First-principles data

formula  space group  theory  electron effective mass [electron masses]
AlB2N3  P63/m  r2SCAN+rVV10  0.42